DFT results

bulk SiGe (F-43m) in which 1.56% of the germanium sites are occupied by aluminum (impurity density 3.7×10²⁰ cm⁻³), ordered alloy at its undoped r2SCAN lattice constants, regularly spaced neutral dopants with local -43m symmetry
functional: r2SCAN
remark: not checked against measurements
mean nearest-neighbor distance of Al: 2.415 Å
displacement of Al from the lattice site: 0.00 Å
mean nearest-neighbor distance of the replaced atom in the undoped host: 2.402 Å